Simulation summary

LaTaON2 in Fmmm by derived from a search for surface states (r2SCAN) (remark: may differ on a face or cut of like energy; the crystal distorts in a learned potential) -> share of the crystal's semilocal gap that the face keeps 100 %
Ca2CdP2 in Cmc2_1 by derived from a search for surface states (r2SCAN) -> share of the crystal's semilocal gap that the face keeps 94 %
stannite CuZn2GaSe4 in I-42m by derived from a search for surface states (r2SCAN) (remark: may differ on a face or cut of like energy) -> share of the crystal's semilocal gap that the face keeps 100 %
arsenopyrite-type RuSbS by derived from a search for surface states (r2SCAN) (remark: may differ on a face or cut of like energy) -> share of the crystal's semilocal gap that the face keeps 31 %